Simulation summary

Q: What does r²SCAN+U give for CoBiSbO6 (space group P4_2nm) (for T = 300 K)?
A: The frequency ω at which the normalized cumulative κL of 100 nm grains reaches 50% is 87 cm^-1 and the frequency ω at which the normalized cumulative κL of 100 nm grains reaches 90% is 207 cm^-1.

Q: What does r²SCAN+U give for Sr2FeO3Cl (space group P4/nmm) (at 300 K)?
A: The frequency ω at which the normalized cumulative κL of 100 nm grains reaches 50% is 85 cm^-1 and the frequency ω at which the normalized cumulative κL of 100 nm grains reaches 90% is 335 cm^-1.

Q: What does r²SCAN+rVV10 give for ordered Hf0.5Zr0.5S2 (space group C2/m) (for T = 300 K)?
A: The frequency ω at which the normalized cumulative κL of 100 nm grains reaches 50% is 71 cm^-1 and the frequency ω at which the normalized cumulative κL of 100 nm grains reaches 90% is 151 cm^-1.

Task: estimate the r2SCAN result for monoclinic potassium holmium double tungstate (for T = 600 K).
Answer: frequency ω at which the normalized cumulative κL of 100 nm grains reaches 50% 64 cm^-1 and frequency ω at which the normalized cumulative κL of 100 nm grains reaches 90% 629 cm^-1

Q: What does r²SCAN+U give for NiGeB2O6 (space group R-3) (for T = 300 K)?
A: The frequency ω at which the normalized cumulative κL of 100 nm grains reaches 50% is 142 cm^-1 and the frequency ω at which the normalized cumulative κL of 100 nm grains reaches 90% is 307 cm^-1.

Q: What does r2SCAN give for MgCdGe2P4 (space group I-4) (at 300 K)?
A: The frequency ω at which the normalized cumulative κL of 100 nm grains reaches 50% is 63 cm^-1 and the frequency ω at which the normalized cumulative κL of 100 nm grains reaches 90% is 164 cm^-1.

Q: What does r²SCAN+rVV10 give for V3WSe8 (space group Cm) (at 600 K)?
A: The frequency ω at which the normalized cumulative κL of 100 nm grains reaches 50% is 66 cm^-1 and the frequency ω at which the normalized cumulative κL of 100 nm grains reaches 90% is 116 cm^-1.

Task: estimate the r²SCAN+U result for Mn2Sr3O6 (space group R-3c) (for T = 300 K).
Answer: frequency ω at which the normalized cumulative κL of 100 nm grains reaches 50% 88 cm^-1 and frequency ω at which the normalized cumulative κL of 100 nm grains reaches 90% 245 cm^-1